compound; space group; system; functional; remark; result
Ba3In2O5Se; P4/mmm; -; SevenNet-0 (machine-learned potential); -; "shear modulus (Hill average) 24.38 GPa; Young's modulus (Hill average) 65.12 GPa; elastic constant C11 116.7 GPa; elastic constant C12 87.43 GPa; elastic constant C13 38.22 GPa; elastic constant C33 74.54 GPa"
MgPtSc; I4mm, no. 107; -; r2SCAN+rVV10; -; formation energy -0.81 eV per atom
InAlPSb; P2221; -; mBEEF; -; volume 27.2 Å³ per atom
Fe5W3; R32; -; PET-OMat-S (machine-learned potential); -; bulk modulus 217 GPa
MoTaW2; F-43m, no. 216; -; DFT-PBEsol; -; volume 16.0 Å³ per atom
SeTe3Zn4; Pmm2, no. 25; -; r2SCAN+D4; without LO-TO splitting; highest zone-center phonon 208 cm⁻¹
AlMnV; I4mm, no. 107; -; HISS; -; elastic Debye temperature 692.9 K
C2GeSi; R3m, no. 160; -; DFT-r2SCAN; without LO-TO splitting; highest zone-center phonon 902 cm⁻¹
Pt2S3Se3V; P3m1, no. 156; -; rVV10; -; bulk modulus 50 GPa
Al3In4P6Sb; Cm, no. 8; [001], [010] shear strain component = +1.5%; DFT-PBEsol; -; "energy relative to the unstrained cell 0.725 meV/atom; shear stress 0.641 GPa"
Ti3TaSe6Te2; P2/m; -; r2SCAN+rVV10; -; density of states within about 0.4 eV of the Fermi level 0.431 states/eV per atom
S5Sb4Te; C2/m, no. 12; -; r2SCAN+SOC; -; density of states within about 0.2 eV of the Fermi level 0.037 states/eV per atom
Cu2GeLa2Zn; P-6m2, no. 187; -; SG4; -; volume 21.3 Å³ per atom
Ga3Ir2NiTi3; P-62m, no. 189; -; MACE-MPA-0 (machine-learned potential); -; "elastic constant C44 76.36 GPa; Poisson's ratio (Hill average) 0.307; longitudinal speed of sound in a polycrystal 4.829 km/s; transverse speed of sound in a polycrystal 2.548 km/s; elastic Debye temperature 345.9 K"
CaGa2PdSn; Fmm2, no. 42; -; WC; -; density of states within about 0.4 eV of the Fermi level 0.335 states/eV per atom
HfZr4; I4/m, no. 87; -; DFT-PBEsol; -; "elastic constant C33 125.3 GPa; elastic constant C44 53.15 GPa; Drude plasma energy (mean over directions) 5.979 eV; Drude plasma energy (in the basal plane) 5.955 eV; Drude plasma energy (along c) 6.026 eV; resistivity times mean free path, ρλ (mean over directions) 6.626 10⁻¹⁶ Ω m²"